We ran PBEsol on L10 PdZn in P4/mmm (+1% uniaxial strain along [100]) and found that its D(E) averaged from about 0.2 eV below to about 0.2 eV above EF is 0.220 states/eV per atom, its Fermi-surface average of vF is 10.56 10⁵ m/s, its ΔE vs. the undeformed cell is 0.701 meV/atom and its applied uniaxial stress (σ > 0 for tension) is 1.561 GPa.

We ran RPBE on NiCuAl in I4mm (biaxially strained by -2% in the (100) plane) and found that its D(E) averaged from about 0.2 eV below to about 0.2 eV above EF is 0.454 states/eV per atom and its Fermi-surface average of vF is 6.525 10⁵ m/s.